{"compound": "silver vanadium oxide (AgV3O8)", "space_group": "P21/m", "method": "r2SCAN meta-GGA", "heat of formation [eV per atom]": -2.23}
{"compound": "Cd2SiAs4", "space_group": "Pnma", "method": "r2SCAN meta-GGA", "heat of formation [eV per atom]": -0.17}